Computed values

Pb₂Cd₆S₇Se (space group P3m1) by DFT-PBEsol -> formation energy per atom -0.5 eV atom⁻¹
Sn2HfPbO6 (space group P4mm) by DFT (r2SCAN) -> formation energy per atom -2.2 eV atom⁻¹
Cs₂PbTe₂ (space group Ibam) by r2SCAN+rVV10 (remark: doubtful: it includes the strain energy of another functional's geometry) -> formation energy per atom -1.0 eV atom⁻¹
Sc4P3S (space group Cmmm) by hybrid DFT (HSE06) -> formation energy per atom -1.9 eV atom⁻¹
BaPdS3 (space group P63/mmc) by DFT (r2SCAN) -> formation energy per atom -1.1 eV atom⁻¹
Rb₂CaSe₂O₈ (space group R-3m) by DFT-PBEsol -> formation energy per atom -1.6 eV atom⁻¹
Zr4Nb5 (space group P-3m1) by PET-MAD-S 1.6 (machine-learned potential) (remark: doubtful: it relaxed to a cell whose proportions differ from the given one's by over 8%) -> formation energy per atom 0.1 eV atom⁻¹
Cs3RhF6 (space group C2/m) by DFT (r2SCAN) -> formation energy per atom -2.6 eV atom⁻¹
Hf₂TiGe₂ (space group P4/mbm) by BEEF-vdW -> formation energy per atom -0.6 eV atom⁻¹
MnCo2Pt9 (space group P4/mmm) by DFT (r2SCAN) -> formation energy per atom -0.3 eV atom⁻¹
MnAu₃Al (space group P2₁/m) by hybrid DFT (HSE06) -> formation energy per atom -0.4 eV atom⁻¹
Ti₂CoMg (space group F-43m) by BEEF-vdW (remark: doubtful) -> formation energy per atom 0.1 eV atom⁻¹
Fe2Ni2OsIr7 (space group Cmm2) by PET-OMat-S (machine-learned potential) -> formation energy per atom 0.0 eV atom⁻¹
Cu₂ZnPbS₄ (space group Ama2) by PET-MAD-S 1.6 (machine-learned potential) -> formation energy per atom -0.4 eV atom⁻¹
In₅GaAlP₇ (space group R3m) by DFT-PBEsol -> formation energy per atom -0.3 eV atom⁻¹
Cu₂MgSnS₃Se (space group Cc) by DFT (r2SCAN) -> formation energy per atom -0.6 eV atom⁻¹
BaTeH₆ (space group C2) by RPA@r2SCAN (remark: doubtful: it includes the strain energy of another functional's geometry) -> formation energy per atom 0.2 eV atom⁻¹
CdSiCl₆ (space group R-3) by DFT-PBEsol -> formation energy per atom -1.0 eV atom⁻¹
Sc₆InGaAl₄N₁₂ (space group Cm) by r2SCAN+rVV10 (remark: doubtful: it includes the strain energy of another functional's geometry) -> formation energy per atom -1.6 eV atom⁻¹
Zr₂N₂Te (space group Immm) by DFT (r2SCAN) -> formation energy per atom -1.7 eV atom⁻¹
Ni3Au2AgPb2 (space group Amm2) by DFT-PBEsol -> formation energy per atom 0.2 eV atom⁻¹
Ca₂IrAlO₆ (space group C2/m) by DFT (r2SCAN) -> formation energy per atom -2.5 eV atom⁻¹
P₂S₂Se (space group Immm) by MS-B86bl -> formation energy per atom 0.3 eV atom⁻¹
HfSn₂PtS₈ (space group C2/m) by LAK (remark: doubtful: it includes the strain energy of another functional's geometry) -> formation energy per atom -0.8 eV atom⁻¹
SbBSe (space group R-3m) by RPA@r2SCAN -> formation energy per atom 0.5 eV atom⁻¹
Ba₃GeTe₄ (space group P4/mmm) by DFT (LDA) (remark: doubtful: it includes the strain energy of another functional's geometry) -> formation energy per atom -1.2 eV atom⁻¹
C₂H₄Sb₄ (space group Cc) by DFT (LDA) (remark: doubtful: it includes the strain energy of another functional's geometry) -> formation energy per atom 0.2 eV atom⁻¹
Pr₄Ni₁₃B₄ (space group Cmmm) by DFT-PBE -> formation energy per atom -0.3 eV atom⁻¹
Sr2PbSnO (space group P4/mmm) by MS1 -> formation energy per atom -1.2 eV atom⁻¹
YSc5SiSe3S2 (space group Cm) by optB88-vdW (remark: doubtful: it includes the strain energy of another functional's geometry) -> formation energy per atom -1.8 eV atom⁻¹
RhAuCd₂In₂ (space group P4/mmm) by DFT-PBEsol -> formation energy per atom -0.2 eV atom⁻¹
C₁₂H₁₀N₂Te₂ (space group P1) by r2SCAN+D3(BJ) (remark: doubtful: the cell isn't fully relaxed) -> formation energy per atom 0.1 eV atom⁻¹